DFT results

With HSE06-D3(BJ)//r²SCAN+rVV10, we obtain for H2O adsorbed on a full inhibitor layer of octylphosphonic acid (bound by OctPO3H2 + OH* → PC8H17O3* + H* + H2O; 5.0 per nm²) on amorphous HfO2 with 6.7 OH per nm² (1.19 nm² cell) (remark: r2SCAN+rVV10 missed its lab check on layers' densities and losses; one patch of a glass that a learned potential made) an adsorption energy of the intact molecule, negative when bound of -0.17 eV.